Calculations on hydrolytic Si–N scission by liquid H2O in a Si(NH2)F2-NHSiH3 cluster representing silicon nitride (3 further explicit waters, in pure water, associative path) with DLPNO-CCSD(T)/CBS//B3LYP-D4 plus ωB97M-V/SMD solvation (remark: this method missed its lab check; in ωB97M-V/SMD it lies below a neighboring minimum, so is no barrier from that side) yield a Gibbs free energy of TS3 (2 H transfers) relative to the separated reactants at 25 °C of 43.8 kJ/mol.

Calculations on the SiF3-OGe(OH)3 + HF + H3O⁺ reaction (aqueous, Si-O cleavage, SiGe oxide cluster model) (3 further explicit waters, etchant at 1 mol/L, its parts already together, associative path) with r²SCAN-D4/SMD//B3LYP-D4 (remark: this method missed its lab check; in ωB97M-V/SMD it lies below a neighboring minimum, so is no barrier from that side) yield a Gibbs energy ΔG of transition state 3 (hydrogen transfer step) with respect to infinitely separated reactants at 25 °C of 15.9 kJ/mol.

With DLPNO-CCSD(T)/CBS//B3LYP-D4 plus ωB97M-V/SMD solvation, we obtain for the reaction of HF2⁻(aq) with the low-k SiOCH model cluster Si(CH3)(OH)2-OH that cleaves the Si–O bond (3 further explicit waters, etchant at 1 mol/L, associative path) (remark: this method missed its lab check) a relative Gibbs energy of TS3 (Si-O scission, 25 °C, separated reactants = 0) of 41.7 kJ/mol and a free energy of the product complex with respect to the isolated reactants at 25 °C of 2.5 kJ/mol.

Calculations on the aqueous SiH3-NHSiH3 + H2O reaction (Si–N cleavage, cluster model of hydrogen-rich nitride or polysilazane) (3 further explicit waters, in pure water, associative path) with LC-ωPBE-D3(BJ)/SMD//B3LYP-D4 (remark: this method missed its lab check; a structure keeps a stray imaginary mode) yield a Gibbs energy of the third transition state relative to the separated reactants (Si-N breaks and Si-O breaks, 25 °C) of 89.3 kJ/mol.